Zr-Ni-Zn compound ZrNi₄Zn (F4̄3m), (110) surface plane, top layer 2 Ni, then ZrNi₂Zn | DFT (r2SCAN) | vacuum work function 4.28 eV
Sc-Ni compound Sc₆Ni₅ (Immm), (100) surface plane, top layer Sc₆Ni₅, then Sc₆Ni₅ | DFT (r2SCAN) | vacuum work function 3.55 eV